Computed values

compound & case & method & remark & net magnetization [μB/atom] \\
\hline
Zr2TiZn3 & (101) film, about 12 Å thick ({310} on the underlying cubic axes), with Cu for the outermost Zn & DFT (r2SCAN) & doubtful: the cells may be in different spin or electronic states, so their differences needn't come from the stated change & 0.3 \\